At the rVV10 level, TaSnSSe3 (P3m1) (+3% shear strain between [11-20] and [1-100]) shows a lowest optical phonon at the zone centre (negative if imaginary) of 22.01 cm⁻¹. According to GGA-PBEsol, LaScO2 (R-3m) (at a pressure of 12 GPa) has a lowest optical phonon at the zone centre (negative if imaginary) of 130.9 cm⁻¹. According to SevenNet-l3i5 (machine-learned potential), LaHg3Al (I4mm) (-0.5% biaxial strain in the (001) plane) has a lowest optical phonon at the zone centre (negative if imaginary) of 20.01 cm⁻¹. According to r²SCAN, SnMo3Se8 (R-3) has a lowest optical phonon at the zone centre (negative if imaginary) of 61.89 cm⁻¹. According to r²SCAN, MgSnPAs (I212121) has a lowest optical phonon at the zone centre (negative if imaginary) of 79.15 cm⁻¹, a mean lattice thermal conductivity at 300 K of 13.28 W/(m K) and a mean lattice thermal conductivity at 300 K with a single isotope of each element of 13.70 W/(m K). At the HISS level, Mg2YPd2 (I4/mmm) shows a lowest optical phonon at the zone centre (negative if imaginary) of 91.14 cm⁻¹. At the HSE level, spinel CdIn2O4 (Fd-3m) shows a lowest optical phonon at the zone centre (negative if imaginary) of 90.11 cm⁻¹. According to HSE, Cd2ZnSeTe2 (I-4m2) (+3.6% shear strain between [001] and [100]) has a lowest optical phonon at the zone centre (negative if imaginary) of 43.26 cm⁻¹.